Calculated properties

compound  case  theory  remark  change in the electrostatic potential step (top vacuum minus bottom vacuum) [mV]  2D switchable OOP polarization (half the absolute change in dipole moment per area) [pC/m]
bilayer of GaSe-type Ga2SSe (S-Ga-Ga-Se from the bottom) on GaSe sliding from AbbA BaaB to AbbA CbbC stacking  atomic planes listed from the bottom, A/B/C for anions, layers strained to share one in-plane unit cell  HSE06-D3(BJ) on r2SCAN+rVV10 geometries  not checked against measurements  10.0  0.044